Computed values

[r2SCAN meta-GGA] Rb₂KAs [P6₃/mmc, hexagonal], (0001) surface, 10.7 Å slab: CBM depth below vacuum = 1.5 eV
[HSE06 hybrid DFT] CaSn₂Te₃, (001)-cut slab, t_film ≈ 13 Å, surface ∥ parent {110}_cubic: CBM depth below vacuum = 4.5 eV
[rev-vdW-DF2] CoSBr [C2/m, monoclinic], 2D form, 2 layers thick: CBM depth below vacuum = 5.1 eV
[r²SCAN+D3(BJ)-ATM] ZrS2I2 [C2/m], sheet, 1 layer: CBM depth below vacuum = 4.6 eV
[r²SCAN+D3(BJ)-ATM] In₃AsSSe₂ [Pmn2₁, orthorhombic], (100) surface, 10.3 Å slab: CBM depth below vacuum = 4.3 eV
[mBEEF] Sc₆WSb₂ [P-62m, hexagonal], (10-10) surface, 13.1 Å slab: CBM depth below vacuum = 3.1 eV
[HISS] RbK₃Na₂As₂ [P3m1, trigonal], (11-20) surface, 10.6 Å slab: CBM depth below vacuum = 2.2 eV
[TPSS] ordered Si₀.₅Ge₀.₂₅Sn₀.₂₅ [Ama2, orthorhombic], (100) surface, 6.0 Å thick hydrogen-passivated film: CBM depth below vacuum = 3.4 eV
[DFT-LDA] ordered MoSe₁.₅Te₀.₅, S substituting for Se (site 2 of 3) in a sheet, 1 out of 18 (remark: doubtful): CBM depth below vacuum = 4.2 eV
[HISS] Ca2BiF [P21/c], (001) surface, 6.9 Å film: CBM depth below vacuum = 2.2 eV
[HISS+SOC] Pb₆STe₅ [P-3m1, trigonal], (10-10) surface, 3.9 Å slab: CBM depth below vacuum = 4.3 eV
[MS0] Fr2Pd3Te4 [Fmmm], (110) surface, 11.9 Å film: CBM depth below vacuum = 3.2 eV
[HISS] K2Pd3Se4 [Fmmm], (110) surface, 5.5 Å film: CBM depth below vacuum = 3.6 eV
[DFT-LDA] Li₂ZrO₃ (lithium zirconate) [Cmmm, orthorhombic], (100) surface, 8.4 Å slab: CBM depth below vacuum = 1.8 eV
[r2SCAN meta-GGA] MgInVCl₆ [P312, trigonal], (11-20) surface, 6.3 Å slab: CBM depth below vacuum = 5.2 eV
[HSE06 hybrid DFT] NaICl₂ [P6₃/mmc, hexagonal], (10-10) surface, 11.4 Å slab: CBM depth below vacuum = 4.2 eV
[r²SCAN+SOC] In5N2PAs2 [R3m], (11-20) surface, 5.9 Å film: CBM depth below vacuum = 4.5 eV
[rMGGAC] B-tantalum pentoxide, (001) surface, 8.0 Å slab: CBM depth below vacuum = 5.2 eV [experiment: Ta2O5 (phase not stated): electron affinity = 3.3 eV]
[DFT (PBEsol)] Bi₃InS₆ [P2₁/m, monoclinic], (010) surface, 8.0 Å slab: CBM depth below vacuum = 4.3 eV
[DFT (PBEsol)] PbO (lead(II) oxide) [P2₁2₁2₁, orthorhombic], (001) surface, 13.0 Å slab: CBM depth below vacuum = 3.1 eV
[HSE06 hybrid DFT] GeI₂ (germanium diiodide) [R-3m, rhombohedral], 2D form, 2 layers thick: CBM depth below vacuum = 3.5 eV
[r2SCAN meta-GGA] WSiC₂ [R3m, rhombohedral], (11-20) surface, 6.2 Å slab: CBM depth below vacuum = 4.6 eV
[HSE06 hybrid DFT] MgRuO4 [P2/c], (001) surface, 12.6 Å film (remark: doubtful): CBM depth below vacuum = 6.1 eV
[r²SCAN+SOC] Mg₂Nb₂O₇ [C2/m, monoclinic], (110) surface, 10.4 Å slab: CBM depth below vacuum = 3.8 eV
[HSE06 hybrid DFT] SnPtO₄ [Cmmm, orthorhombic], (100) surface, 6.5 Å slab: CBM depth below vacuum = 5.9 eV
[r²SCAN+D3(BJ)-ATM] Li₂BaSrSb₂ [P-3m1, trigonal], (11-20) surface, 7.2 Å slab: CBM depth below vacuum = 2.6 eV
[HISS] ordered Hg₀.₆Zn₀.₄Te [R3m, rhombohedral], (11-20) surface, 4.5 Å slab: CBM depth below vacuum = 3.3 eV
[HSE06 hybrid DFT] ScIn₂AlN₄ [R3m, rhombohedral], (11-20) surface, 7.9 Å slab (remark: doubtful: the k-mesh, or the interpolation on it, may be too coarse): CBM depth below vacuum = 4.3 eV
[rev-vdW-DF2] SrThBr₆ [Pmma, orthorhombic], 2D form, 2 layers thick: CBM depth below vacuum = 4.3 eV
[r²SCAN+rVV10] Sn₂ZrF₈ [C2/m, monoclinic], 2D form, 2 layers thick: CBM depth below vacuum = 2.2 eV
[sX-LDA] SrP₂ [P2₁/c, monoclinic], (001) surface, 8.9 Å slab (remark: doubtful: the cells may differ in a second way, such as a distortion that only some of them made, so their differences needn't come from the stated change): CBM depth below vacuum = 3.3 eV
[HISS] CdZnSeTe [Cc], (010) surface, 4.3 Å film: CBM depth below vacuum = 3.1 eV